According to DFT (PBEsol), a sheet of SbNbTe4 (Pmn21) (2 layers) has an average DOS within approximately ±0.2 eV of the Fermi level of 0.543 states/eV per atom.
At the rSCAN level, intermetallic PdCu₃ (No. 123) (-2% biaxial strain in the (001) plane) shows an average DOS within approximately ±0.4 eV of the Fermi level of 0.332 states/eV per atom.